| compound | method | remark | result |
|---|---|---|---|
| a-Te-Ge-Se (29 at.% Ge and 25 at.% Se, balance Te) | r²SCAN with HSE06's shift | a learned potential made the glass; this method failed a lab check: Tauc gap, between like materials | calculated Tauc gap 0.919 eV |
| amorphous Al46La36Hf18 oxide | r²SCAN with HSE06's shift | a learned potential made the glass | calculated Tauc gap 5.74 eV; refractive index at 633 nm 1.900 |